Task: estimate the r2SCAN meta-GGA result for an In atom (bonded to 6 O; 3.66 Å from the defect) at interstitial H (charge -1; as H on metal; nearest metals Zn at 1.6 Å, Zn at 1.7 Å, Ga at 2.5 Å, Ga at 2.8 Å and In at 3.5 Å) in a-InGaZnO$_4$ (remark: such values missed their lab check, which had only other elements; a learned potential made the glass; usually not the lowest form at this charge; includes a lasting rearrangement of the glass).
Answer: quadrupole coupling constant C_Q of ¹¹⁵In 145 MHz and quadrupolar asymmetry 0.31